Simulation summary

Task: estimate the r2SCAN+rVV10 result for F-43m BAs(111)B on R-3m RbTmO2(0001).
Answer: work of separation 0.537 J/m², shortest distance across 3.59 Å and interface dipole 4.69 eV

Task: estimate the r2SCAN+rVV10 result for a MgAl<sub>2</sub>Se<sub>4</sub>(0001) (R-3m)/ruthenium monosilicide (100) (P2<sub>1</sub>3) stack.
Answer: work of separation 0.655 J/m², shortest distance across 2.52 Å and interface dipole -0.599 eV

Q: What does r2SCAN+rVV10 give for an iridium monosilicide (101) (Pnma)/Ba<sub>2</sub>ZrO<sub>4</sub>(001) (I4/mmm) stack (remark: this method failed a lab check: work of separation)?
A: The work of separation is 1.52 J/m².

Q: What does r2SCAN+rVV10 give for a RbPrSe<sub>2</sub>(0001) (R-3m)/Ba<sub>2</sub>Bi<sub>2</sub>O<sub>5</sub>(10-1) (P2<sub>1</sub>/c) stack?
A: The work of separation is 0.670 J/m², the shortest distance across is 2.84 Å and the interface dipole is -1.48 eV.